Simulation summary

Crystal  Symmetry  System  Functional  Result
BaSrSF2  I4mm  -  r²SCAN+U ΔSCF, scaled to measurement  estimated energy of Ce³⁺'s lowest 4f-5d absorption 3.07 eV
ZrPd3 intermetallic  P6_3/mmc  (0001) face  DFT-r2SCAN  work function 4.6 eV
NiRh2Pt2 intermetallic  I4/mmm  -  DFT-r2SCAN  energy of formation -0.1 eV/atom
Sn11SiO24  Cmmm  -  DFT-HSE06  volume 12 Å³/atom